Computed values

Task: estimate the DFT-PBE result for Al$_3$YB$_2$N$_6$ [P3m1, #156] (keeping the InAl$_3$B$_2$N$_6$ lattice).
Answer: hole effective mass (harmonic mean over directions) 0.810 m_0

Q: What does DFT-PBEsol give for NbTaLi$_2$O$_6$ [R3, #146] ((0001) biaxial strain, ε = -1%)?
A: The hole effective mass (harmonic mean over directions) is 1.971 m_0, the elastic strain energy is 1.791 meV atom⁻¹ and the mean in-plane stress σ$_∥$ (positive = tensile) is -2.362 GPa.